Simulation summary

* InGaNAs (Pmm2): PET-OMat-S (machine-learned potential) volume 19.5 Å³ per atom
* B2 NiMn (Pm-3m), -1% biaxial strain in the (001) plane: DFT-LDA net magnetic moment 2.16 μB per atom
* ZrCoN₂ (R3̄m): SevenNet-0 (machine-learned potential) (remark: not the ground state; doubtful: it relaxed to a cell whose proportions differ from the given one's by over 8%; without LO-TO splitting) highest zone-center phonon frequency 489 cm⁻¹
* SnSSe (P3m1), P3m1 order with 40% unlike pairs: r2SCAN+D3(BJ) volume 24.6 Å³ per atom
* Nb₂O₅ (niobia) (Pmmn): DFT (PBEsol) density 4.533 g/cm³, mean distance to the nearest neighbour 1.861 Å, lattice constant a 3.820 Å, lattice constant b 12.89 Å, lattice constant c 3.953 Å, shortest distance from Nb to another atom 1.788 Å [observed: Nb2O5 (phase not stated): density = 4.55 g/cm³]
* Cd₃S₂Se (I4̄m2): DFT (PBEsol) volume 25.9 Å³ per atom
* NiAuSn₆Bi₂ (C2), -2.25% biaxial strain parallel to (010): DFT (PBEsol) (remark: doubtful) energy relative to the unstrained cell 9.675 meV/atom
* Hg2MgSe2Te (Immm): WC lowest optical phonon at the zone centre (negative if imaginary) 35.31 cm⁻¹